First-principles data

wurtzite GaN, complex of a substitutional scandium impurity at the gallium site and a substitutional lithium impurity at the gallium site, charge 0, spin 1, about Cs symmetry, nucleus: Ga with 4 N at 1.93 to 1.94 Å, 1.94 Å from the atom with the most spin, mean of 2 alike by r2SCAN on HSE06 geometries (remark: the isotropic part lacks core polarization; in a test radical the isotropic part was over 25% off the all-electron value) => isotropic hf interaction constant a of ⁶⁹Ga -51.9 MHz, ⁶⁹Ga anisotropic hyperfine parameter b (A∥ = a + 2b) 0.86 MHz
β-Ga₂O₃, substitutional lithium impurity at the gallium site, charge 0, spin 1, on the Ga site with 4 O at a mean 1.84 Å, about C1 symmetry, nucleus: Ga with 4 O at 1.82 to 1.89 Å, 3.54 Å from the atom with the most spin by r2SCAN on HSE06 geometries (remark: the isotropic part lacks core polarization; in a test radical the isotropic part was over 25% off the all-electron value) => isotropic hf interaction constant a of ⁶⁹Ga -40.8 MHz, ⁶⁹Ga anisotropic hyperfine parameter b (A∥ = a + 2b) 0.71 MHz